DFT results

In3N2P (space group P1), germanium-for-nitrogen substitution (Ge_N) (site 3 of 4), sublattice concentration 1/8 by r2SCAN+D3(BJ)-ATM → substitution energy 1.04 eV
SrMgCu2Ga2 (space group C2/m), zinc-for-magnesium substitution (Zn_Mg), sublattice concentration 1/4 by HSE (remark: doubtful: it includes the strain energy of another functional's geometry) → substitution energy 0.38 eV
In3PAs2 (space group Pm), sulfur-for-phosphorus substitution (S_P) (site 1 of 2), sublattice concentration 1/4 by r2SCAN+rVV10 (remark: doubtful) → substitution energy -0.08 eV
Zr8N3O2 (space group C2/m), hafnium-for-zirconium substitution (Hf_Zr) (next to 2 N and 2 O), sublattice concentration 1/16 by r²SCAN → substitution energy 0.16 eV
monoclinic gallium(III) sulfide, iodine-for-sulfur substitution (I_S) (site 2 of 3), sublattice concentration 1/18 by TM (remark: doubtful: it includes the strain energy of another functional's geometry) → substitution energy 1.80 eV
Sr2H3B5O11 (space group C2), fluorine-for-oxygen substitution (F_O) (site 6 of 6), sublattice concentration 1/22 by r²SCAN (remark: doubtful: the cell isn't fully relaxed) → substitution energy 3.57 eV
monoclinic barium bismuthate (space group C2/m), silver-for-bismuth substitution (Ag_Bi) (site 1 of 2), sublattice concentration 1/6 by r²SCAN (remark: doubtful: it includes the strain energy of another functional's geometry) → substitution energy 2.58 eV
Ga7As2Sb5 (space group Cm), tin-for-antimony substitution (Sn_Sb) (site 5 of 5), sublattice concentration 1/15 by WC (remark: doubtful: it includes the strain energy of another functional's geometry) → substitution energy 0.61 eV
Ag3In2GaSe6 (space group C2), Cd substituting for In (site 1 of 3), 1 in 4 by PET-OMat-S (machine-learned potential) → substitution energy 0.51 eV
Sr2ZrPbO6 (space group P21/c), Bi substituting for Zr, 1 in 4 by r²SCAN → substitution energy 8.48 eV
Sc2Mn3Al (space group R-3m), lutetium-for-scandium substitution (Lu_Sc), sublattice concentration 1/8 by r2SCAN+SOC → substitution energy 0.32 eV
MgCdZnO3 (space group C2/m), calcium-for-magnesium substitution (Ca_Mg), sublattice concentration 1/6 by PET-OMat-S (machine-learned potential) → substitution energy -0.74 eV
FrRb4H5 (space group Immm), chlorine-for-hydrogen substitution (Cl_H) (site 1 of 3), sublattice concentration 1/15 by r2SCAN+D4 → substitution energy -3.77 eV
CsRbMg2Bi2 (space group P4mm), indium-for-magnesium substitution (In_Mg), sublattice concentration 1/8 by HSE (remark: doubtful: it includes the strain energy of another functional's geometry) → substitution energy 1.02 eV
TiIrCoAl (space group F-43m), manganese-for-iridium substitution (Mn_Ir), sublattice concentration 1/8 by GGA-PBEsol → substitution energy 1.06 eV
La8As3PS4 (space group R-3m), nitrogen-for-sulfur substitution (N_S) (site 2 of 2), sublattice concentration 1/8 by r²SCAN → substitution energy 2.75 eV